Simulation summary

## NbCo4Al5 (P4/mmm), neutral Nb vacancy, 40-atom cell, from the pure elements
DFT (PBEsol) results
formation energy E_f: 1.87 eV

## AlAg2 (#189), neutral missing aluminum atom (v_Al) (site 1 of 2), 27-atom cell, Al-rich
hybrid DFT (HSE06) results
remark: doubtful: it includes the strain energy of another functional's geometry
formation energy E_f: 0.30 eV

## LaPbSbO6 (P312), neutral H interstitial, 27-atom cell, from the pure elements
hybrid DFT (HSE06) results
remark: doubtful: it includes the strain energy of another functional's geometry
formation energy E_f: 0.00 eV

## Pd4MgCa2Sb3 (#115), neutral missing palladium atom (v_Pd) (site 1 of 3), 30-atom cell, from the pure elements
MACE-MPA-0 (machine-learned potential) results
formation energy E_f: 1.11 eV

## Zn6S5Se (#5), neutral missing sulfur atom (v_S) (site 2 of 3), 36-atom cell, from the pure elements
PBEsol+D3(BJ) results
remark: doubtful: it includes the strain energy of another functional's geometry
formation energy E_f: 4.37 eV

## Al4Zn4Ag3 (#2), neutral missing silver atom (v_Ag) (next to 2 Ag, 5 Al and 5 Zn), 33-atom cell, from the pure elements
DFT (PBEsol) results
formation energy E_f: 0.75 eV

## Ag3HfS4 (#215), neutral missing sulfur atom (v_S), 32-atom cell, from the pure elements
DFT (PBEsol) results
formation energy E_f: 1.52 eV

## Zr3HfSTe7 (#156), neutral missing zirconium atom (v_Zr) (site 2 of 3), 48-atom cell, from the pure elements
HSE06+D3(BJ) results
remark: doubtful: it includes the strain energy of another functional's geometry
formation energy E_f: 6.23 eV

## Bi2AuK2Rb3 (#166), neutral rubidium antisite on the gold site (Rb_Au), 32-atom cell, from the pure elements
TM results
remark: doubtful: it includes the strain energy of another functional's geometry
formation energy E_f: 1.17 eV

## Ni3IrSc2 (#166), neutral missing iridium atom (v_Ir), 24-atom cell, from the pure elements
MACE-MPA-0 (machine-learned potential) results
formation energy E_f: 2.95 eV

## SnGeSi6 (#156), neutral oxygen interstitial (O_i), 32-atom cell, from the pure elements
r2SCAN+rVV10 results
formation energy E_f: -2.95 eV

## In2BiSbTe6, neutral missing tellurium atom (v_Te) (site 1 of 6) in a sheet, 20-atom cell, from the pure elements
DFT (r2SCAN) results
formation energy E_f: 1.18 eV